Computed values

ordered Ta0.5Nb0.5C in C2/m, monoclinic, (010) surface plane, film thickness 4.7 Å by PBEsol → mean nearest-neighbor separation 2.161 Å, film thickness t from the outermost nuclear positions 3.200 Å, smallest interatomic separation 2.098 Å
ordered AlP0.25As0.25Sb0.5 in Cm, monoclinic, (010) surface plane, film thickness 8.3 Å by r2SCAN → mean nearest-neighbor separation 2.450 Å, film thickness t from the outermost nuclear positions 7.239 Å, smallest interatomic separation 2.324 Å
Sn3S2Se4 in Cm, monoclinic, sheet, layer number N = 1 by PBE+D3(BJ) → mean nearest-neighbor separation 2.653 Å, thickness between the outermost atoms 3.264 Å, lattice parameter a 3.776 Å, length of lattice vector b 19.58 Å
lithium gallium selenide, (11-20) film, thickness: approx. 8 Å, indexing: ordered cell, substitution: Te for outermost Se by PBE → mean nearest-neighbor separation 2.429 Å, thickness between the outermost atoms 7.702 Å, first-neighbor distance from a substitutional site to the film's host atoms 2.470 Å
FeMo2 in P-3m1, trigonal, (11-20) surface plane, film thickness 6.5 Å by PBEsol → mean nearest-neighbor separation 2.576 Å, film thickness t from the outermost nuclear positions 4.272 Å, smallest interatomic separation 2.576 Å
Nb2As3P, (010) film, about 8 Å thick (on the ordered crystal's own axes), with Si for the outermost As by PBEsol → mean nearest-neighbor separation 2.502 Å, thickness between the outermost atoms 7.077 Å
NiAl, (110) film, about 8 Å thick, with Ga for the outermost Al by PBEsol → mean nearest-neighbor separation 2.435 Å, thickness between the outermost atoms 6.290 Å, first-neighbor distance from a substitutional site to the film's host atoms 2.487 Å
zincblende indium bismuthide, (110) surface plane, film thickness 9.7 Å by PBE → mean nearest-neighbor separation 2.953 Å, film thickness t from the outermost nuclear positions 7.938 Å, smallest interatomic separation 2.944 Å
Pb2SnO3 in P21/m, sheet, 1 layer by rev-vdW-DF2 → mean nearest-neighbor separation 2.249 Å, thickness between the outermost atoms 2.522 Å, lattice parameter a 4.098 Å, length of lattice vector b 11.29 Å
W6C5 in C2/m, monoclinic, (110) surface plane, film thickness 8.7 Å by PBEsol → mean nearest-neighbor separation 2.022 Å, film thickness t from the outermost nuclear positions 7.596 Å, smallest interatomic separation 1.956 Å
Zr3CN2 in P-3m1, trigonal, (10-10) surface plane, film thickness 11.3 Å by PBEsol → mean nearest-neighbor separation 2.179 Å, film thickness t from the outermost nuclear positions 9.943 Å, smallest interatomic separation 2.024 Å
zinc telluride, (10-10) film, ca. 7 Å thick, outermost tellurium exchanged for sulfur by PBEsol → mean nearest-neighbor separation 2.359 Å, thickness between the outermost atoms 4.229 Å, first-neighbor distance from a substitutional site to the film's host atoms 2.221 Å
MgAg in Pm-3m, (110) surface, 9.1 Å film by LDA → mean nearest-neighbor separation 2.784 Å, film thickness t from the outermost nuclear positions 7.195 Å, smallest interatomic separation 2.750 Å
B2NP in R3m, rhombohedral, (11-20) surface plane, film thickness 5.8 Å by PBEsol → mean nearest-neighbor separation 1.573 Å, film thickness t from the outermost nuclear positions 5.462 Å, smallest interatomic separation 1.433 Å
NiCu5 in P2/m, monoclinic, (001) surface plane, film thickness 6.2 Å by PBE → mean nearest-neighbor separation 2.524 Å, film thickness t from the outermost nuclear positions 4.133 Å, smallest interatomic separation 2.515 Å
vacancy-ordered double perovskite cesium hexabromoplatinate in Fm-3m, cubic, (110) surface plane, film thickness 3.9 Å by r2SCAN → mean nearest-neighbor separation 2.742 Å, film thickness t from the outermost nuclear positions 3.564 Å, smallest interatomic separation 2.495 Å
beta-Zr2N2S, (11-20) surface plane, film thickness 5.4 Å by LDA → mean nearest-neighbor separation 2.144 Å, film thickness t from the outermost nuclear positions 6.037 Å, smallest interatomic separation 2.030 Å
MoSiC2 in P63mc, hexagonal, (10-10) surface plane, film thickness 10.7 Å by PBEsol → mean nearest-neighbor separation 1.895 Å, film thickness t from the outermost nuclear positions 9.653 Å, smallest interatomic separation 1.802 Å
TiAl4 in R-3m, rhombohedral, (11-20) surface plane, film thickness 7.3 Å by PBE → mean nearest-neighbor separation 2.748 Å, film thickness t from the outermost nuclear positions 5.605 Å, smallest interatomic separation 2.734 Å
Na2MgCl4 in Pbam, orthorhombic, (100) surface plane, film thickness 10.3 Å by PBEsol → mean nearest-neighbor separation 2.543 Å, film thickness t from the outermost nuclear positions 9.963 Å, smallest interatomic separation 2.385 Å
Ti4SiPd in P-6m2, hexagonal, (11-20) surface plane, film thickness 4.5 Å by PBE → mean nearest-neighbor separation 2.610 Å, film thickness t from the outermost nuclear positions 2.686 Å, smallest interatomic separation 2.599 Å
ordered Hf0.5Ti0.5S2 in P2/m, monoclinic, sheet, layer number N = 1 by PBE+D3(BJ) → mean nearest-neighbor separation 2.455 Å, thickness between the outermost atoms 2.919 Å, lattice parameter a 3.501 Å, length of lattice vector b 6.059 Å
CuSn4 in Ccce, orthorhombic, (110) surface plane, film thickness 8.3 Å by PBEsol → mean nearest-neighbor separation 2.654 Å, film thickness t from the outermost nuclear positions 7.113 Å, smallest interatomic separation 2.629 Å
Li4AgCuSb2 in R3m, rhombohedral, (11-20) surface plane, film thickness 9.2 Å by PBE → mean nearest-neighbor separation 2.664 Å, film thickness t from the outermost nuclear positions 7.772 Å, smallest interatomic separation 2.577 Å
SrCuSb in P63/mmc, (11-20) surface, 8.9 Å film by PBEsol → mean nearest-neighbor separation 2.730 Å, film thickness t from the outermost nuclear positions 6.896 Å, smallest interatomic separation 2.478 Å
In2GaP2As in Imm2, orthorhombic, (010) surface plane, film thickness 6.1 Å by LDA → mean nearest-neighbor separation 2.432 Å, film thickness t from the outermost nuclear positions 4.323 Å, smallest interatomic separation 2.376 Å
B27 iron monoboride, (001) surface plane, film thickness 6.0 Å by PBE → mean nearest-neighbor separation 1.896 Å, film thickness t from the outermost nuclear positions 4.919 Å, smallest interatomic separation 1.667 Å
Fe2NiO3 in I4/mmm, tetragonal, (001) surface plane, film thickness 19.5 Å by PBE (remark: doubtful) → mean nearest-neighbor separation 2.091 Å, film thickness t from the outermost nuclear positions 17.71 Å, smallest interatomic separation 2.014 Å
CdGeSe3 in R3m, rhombohedral, sheet, layer number N = 1 by rVV10 → mean nearest-neighbor separation 2.693 Å, thickness between the outermost atoms 6.718 Å, lattice parameter a 3.819 Å
Ta2Te in P4/nmm, sheet, 1 layer by rev-vdW-DF2 → mean nearest-neighbor separation 2.882 Å, thickness between the outermost atoms 7.729 Å, lattice parameter a 3.448 Å
GaAl2AsSb2 in Imm2, orthorhombic, (010) surface plane, film thickness 6.4 Å by r2SCAN → mean nearest-neighbor separation 2.544 Å, film thickness t from the outermost nuclear positions 4.770 Å, smallest interatomic separation 2.467 Å
Si2CGe in P3m1, trigonal, (11-20) surface plane, film thickness 3.4 Å by PBEsol → mean nearest-neighbor separation 1.989 Å, film thickness t from the outermost nuclear positions 2.892 Å, smallest interatomic separation 1.760 Å